## Pb$_{5}$Ba$_{3}$ (#63), crystal structure from r2SCAN, cell edges b, a, c in order of increasing length
HSE06 + Boltzmann transport with a constant mean free path results
remark: the same calculation in r2SCAN missed its lab check
apparent carrier concentration from the magnitude of the mean Hall coefficient at 295 K: 3.85 ×10²² cm⁻³
μ$_{H}$/λ at 295 K (mean free path λ in nm): 0.422 cm2/V·s

## YCu4Al8 (I4/mmm), r2SCAN structure
LAK + Boltzmann transport with a constant mean free path results
remark: the same calculation in r2SCAN missed its lab check
apparent carrier concentration from the magnitude of the mean Hall coefficient at 295 K: 23.9 ×10²² cm⁻³
μ$_{H}$/λ at 295 K (mean free path λ in nm): 0.148 cm2/V·s

## ScHCl (#166), r²SCAN geometry
r²SCAN + Boltzmann transport with a constant mean free path results
remark: this method missed its lab check; without dispersion, so weakly bound layers or chains may lie too far apart; so anisotropic that a polycrystal's value can lie far from the mean; numerically unsure, as it hardly conducts in one direction
apparent carrier concentration from the magnitude of the mean Hall coefficient at 295 K: 0.0957 ×10²² cm⁻³

## Ga$_{2}$NiLu (#63), r²SCAN meta-GGA geometry, axes labelled b, c, a from longest to shortest
r²SCAN+SOC + Boltzmann transport with a constant mean free path results
remark: the same calculation in r2SCAN missed its lab check
apparent carrier concentration from the magnitude of the mean Hall coefficient at 295 K: 1.70 ×10²² cm⁻³
μ$_{H}$/λ at 295 K (mean free path λ in nm): 2.22 cm2/V·s

## YMgAl (P-62m), r2SCAN structure
PBEsol + Boltzmann transport with a constant mean free path results
remark: the same calculation in r2SCAN missed its lab check; the mean Hall coefficient's sign depends on the scattering that is assumed; so anisotropic that a polycrystal's value can lie far from the mean
apparent carrier concentration from the magnitude of the mean Hall coefficient at 295 K: 0.197 ×10²² cm⁻³
μ$_{H}$/λ at 295 K (mean free path λ in nm): 4.89 cm2/V·s

## Heusler InZrAu$_{2}$, r²SCAN geometry
PBEsol + Boltzmann transport with a constant mean free path results
remark: the same calculation in r2SCAN missed its lab check
apparent carrier concentration from the magnitude of the mean Hall coefficient at 295 K: 1.41 ×10²² cm⁻³
μ$_{H}$/λ at 295 K (mean free path λ in nm): 3.07 cm2/V·s

## CaPdSi (P21/c), r2SCAN structure, axes b < a < c
r²SCAN + Boltzmann transport with a constant mean free path results
remark: this method missed its lab check; the bands' parts of the mean Hall coefficient nearly cancel, so unequal scattering could change even its sign
apparent carrier concentration from the magnitude of the mean Hall coefficient at 295 K: 14.4 ×10²² cm⁻³
μ$_{H}$/λ at 295 K (mean free path λ in nm): 0.165 cm2/V·s

## Heusler LiAg2In (Fm-3m), r2SCAN structure
PBEsol + Boltzmann transport with a constant mean free path results
remark: the same calculation in r2SCAN missed its lab check
apparent carrier concentration from the magnitude of the mean Hall coefficient at 295 K: 9.78 ×10²² cm⁻³
μ$_{H}$/λ at 295 K (mean free path λ in nm): 0.669 cm2/V·s